Simulation summary

- a single Sn adatom on Pd(111): DFT-PBEsol d(ad–Pd), shortest, most stable site 2.57 Å, adatom height at the lowest-energy site, relative to the outermost atom of the clean surface 2.01 Å, Bader partial charge at the energetically preferred site 0.68 e, magnitude of the adatom's Hirshfeld magnetic moment (spin only) at the lowest-energy site 0.00 μ_B, relative energy of the hcp site with respect to the fcc site -0.033 eV